Calculations on ScHf2Co [Cmcm] with DFT (r2SCAN) yield a D(E_F) of 0.98 per eV per atom. With DFT (r2SCAN), we obtain for Zn4ZrY [No. 47] a D(E_F) of 0.67 per eV per atom. Calculations on Mg6Ba4F19 [No. 197] with DFT (r2SCAN) yield a D(E_F) of 0.11 per eV per atom. With DFT (r2SCAN), we obtain for Ru3V [No. 194] a D(E_F) of 1.25 per eV per atom. With DFT (r2SCAN), we obtain for Ru2CoV [No. 123] a D(E_F) of 0.92 per eV per atom. With DFT (r2SCAN), we obtain for AuZrHf2N [No. 123] a D(E_F) of 0.50 per eV per atom. With DFT (r2SCAN), we obtain for Ag5Pt3Ba16 [No. 8] a D(E_F) of 0.67 per eV per atom. With DFT (r2SCAN), we obtain for Ga3Au4PdSr2 [No. 115] a D(E_F) of 0.39 per eV per atom. Calculations on GaMn4Ti5 [No. 123] with DFT (r2SCAN) yield a D(E_F) of 0.66 per eV per atom. With DFT (r2SCAN), we obtain for Au4SrBa5 [No. 12] a D(E_F) of 0.65 per eV per atom. Calculations on YTiP2 [R-3m] with DFT (r2SCAN) yield a D(E_F) of 0.49 per eV per atom. With DFT (r2SCAN), we obtain for Ga2AuMgBa [No. 44] a D(E_F) of 0.45 per eV per atom. Calculations on Al3Ta2 [No. 12] with DFT (r2SCAN) yield a D(E_F) of 0.39 per eV per atom. With DFT (r2SCAN), we obtain for AgScGe [No. 62] a D(E_F) of 0.11 per eV per atom. Calculations on FeZr2Ge2 [No. 127] with DFT (r2SCAN) yield a D(E_F) of 0.32 per eV per atom. Calculations on In2Au3Ag6 [No. 12] with DFT (r2SCAN) yield a D(E_F) of 0.27 per eV per atom. With DFT (r2SCAN), we obtain for Al4CuY3 [No. 59] a D(E_F) of 0.57 per eV per atom. Calculations on In2Ti2Mg [No. 127] with DFT (r2SCAN) yield a D(E_F) of 0.57 per eV per atom. Calculations on Al16Ir7Ca6 [No. 225] with DFT (r2SCAN) yield a D(E_F) of 0.27 per eV per atom. Calculations on HfTiNbPd [P4mm] with DFT (r2SCAN) yield a D(E_F) of 0.79 per eV per atom. With DFT (r2SCAN), we obtain for Sc6NiRu2 [Fmmm] a D(E_F) of 0.38 per eV per atom. Calculations on MoV2Te6 [No. 12] with r2SCAN+rVV10 yield a D(E_F) of 0.34 per eV per atom. Calculations on Au2Cs5HCl [No. 63] with r2SCAN+rVV10 yield a D(E_F) of 0.44 per eV per atom. With DFT (r2SCAN), we obtain for Sn4Ni4Sr3 [No. 71] a D(E_F) of 0.66 per eV per atom.